First-principles data

When the reaction Rh(acac)(cod)* → Rh(cod)* + acac* on Rh(111) precovered with 11.4 Al per nm² (1.57 nm² cell, acac: acetylacetonate, cod: 1,5-cyclooctadiene) is calculated with optB88-vdW//rev-vdW-DF2 (remark: the same calculation in rev-vdW-DF2 missed its lab check on clean surfaces' barriers; a bond is so stretched that an adsorbate may be little more than its pieces; the layer has a lower arrangement that the search missed; the search may have missed a lower arrangement of the layer), the activation energy (Ea) relative to the adsorbed reactant state is 0.06 eV.
When an ordered monolayer of the phosphonic acid C12H27O3P (R-PO(OH)2 → RPO3H* + H*, R = dodecyl, H* on a surface anion) on uncovered β-Ga2O3 (010) surface (grafting density 1.46 molecules/nm², 1 per simulation cell) is calculated with r2SCAN+rVV10 on rev-vdW-DF2 geometries (remark: not checked against measurements; the uncoated surface has a lower, rebuilt form; protons moved, so the layer isn't quite the equation's product), the energy change per molecule on reaction of the gas with the uncoated surface (negative if energy is released) is -5.51 eV.
When the dissociation of adsorbed IrF6 into adsorbed IrF5 and F on Si-precovered Ir(211) (3.7 Si atoms per nm²) (lateral cell area: 1.09 nm²) is calculated with r2SCAN+rVV10//rev-vdW-DF2 (remark: the same calculation in rev-vdW-DF2 missed its lab check on clean surfaces' barriers; further bonds break past the saddle), the Ea,app (from the gas-phase reactant) is -4.75 eV.
When an ordered monolayer of the sulfonic acid C6H6O3S (R-SO3H → RSO3* + ½ H2, R = phenyl) on pristine (0001) facet of Co is calculated with BEEF-vdW on rev-vdW-DF2 geometries (remark: this kind of calculation missed its lab check), the grafting density σ with minimum energy per molecule (σ = 3.17, 3.81 or 4.76) is 3.81 molecules/nm².
We ran r2SCAN+rVV10 on the SrO-terminated, hydroxylated and reconstructed tetragonal SrTiO3(001) surface with two-Sr-bridging OH and lattice OH, after exchanging 6.6 OH per nm² for Br (A = 1.21 nm² per surface cell) (remark: a rebuilt layer, which a real surface needn't reach; from a provisional projection) and found that its mean Br-Sr ICOHP for added Br bonded to 2 Sr is -1.27 eV and its ⟨ICOBI⟩(Br–Sr), added Br, CN_Sr = 2 is 0.21.
We ran r2SCAN + one-dimensional multiphonon theory with HSE06 coupling on a substitutional Ge impurity at the Zn site in zinc-blende ZnS [F-43m, cubic] (total magnetization (μB): 0 for q = +2, 1 for q = +1) (remark: other routes probably dominate; depends on where the coupling is taken; such values missed their lab check badly, and real capture can be far faster) and found that its σp (direct multiphonon, 300 K, q = +1) is 1e-20 cm².
When Si on C's site next to a vacancy of C in 4H-SiC [P63mc] (on the hexagonal site of C and the quasi-cubic site of C, net spin 1 μB at charge +1 and 0 μB at charge 0, in a metastable form at charge +1) is calculated with HISS (remark: such values missed their lab check), the 0 K emission peak width (FWHM) for capture of a CBM electron by the +1 charge state is 0.39 eV and the emission FWHM at 0 K for hole capture in charge state 0 is 0.40 eV.
We ran PBEsol ΔSCF on HSE06 geometries on a Si atom (bonded to 3 C at 1.94 to 1.96 Å and 1 Si at 2.59 Å; 1.6 Å from the defect's centre; 0.5 Å into the 4H-SiC from the interface at the Si face (0001) of 4H-SiC) at an O vacancy with added F (charge -1; 0.8 Å into the amorphous SiO2 from the interface at the Si face (0001) of 4H-SiC) in a stack of SiO2 on the polar faces of 4H-SiC (remark: atoms' shifts narrowly missed their lab check; one small model of the interface; the passivant doesn't stay bonded at the defect; the frozen core made Si's shifts 12% too large in test molecules) and found that its Si 2p binding energy minus its average over interior sites of the 4H-SiC without the defect is -0.30 eV, its initial-state (IS) core-level shift ΔEIS of Si 2p, with the mean binding energy inside defect-free 4H-SiC taken as zero is -0.24 eV and its Si 2p final-state shift with respect to the mean line in the interior of pristine 4H-SiC is -0.06 eV.
We ran DD-r2SCAN on Ru on Ti's site in rutile TiO2 [P42/mnm] (net spin 1 μB at charge -1 and 0 μB at charge -2) (remark: depends on the cell's size; such values missed their lab check) and found that its Eem for electron capture at q = -1 (vertical, if radiative) is 0.20 eV and its optical ionization energy (vertical) for electron detrapping from charge -2 is 1.21 eV.
When a Zn atom (bonded to 5 O; to 4 O without the defect; 3.12 Å from the defect) at an O vacancy with one H 4.6 Å away (charge -1; as H on metal; the missing O was bonded to 3 In and 1 Zn; the metals nearest to the vacant site are In at 1.7 Å, In at 2.3 Å, In at 2.5 Å, In at 2.5 Å and Zn at 3.5 Å) in amorphous In-Zn oxide (In:Zn = 1:1) is calculated with LAK on r2SCAN geometries (remark: such values missed their lab check; a learned potential made the glass; it may ionize in a larger cell; metals trap two of the electrons, and in HSE06 such forms are almost never as stable as charge +1), the nuclear quadrupole coupling constant C_Q of ⁶⁷Zn is -18.8 MHz.
When the gas-phase protolysis ScHCl2 + H2 → ScH2Cl + HCl is calculated with ωB97X-D3(BJ), the length of the newly formed Sc–H bond in the first product is 1.81 Å, the Mayer bond order of the new Sc-H bond in the first product is 0.96, the first product's Hirshfeld charge on scandium is 0.72 e, the r(H–Cl) for the bond formed in the second product is 1.28 Å and the Mayer bond order (MBO) of the newly formed H–Cl bond in the second product is 0.99.
When a periodic stack of TiO2 and SnO2 (101) layers sharing one rutile lattice (period of 1 + 3 cation planes, relaxed to zero stress, Pc symmetry) is calculated with DFT (LDA) (remark: not checked against measurements), the calculated band gap is 1.82 eV.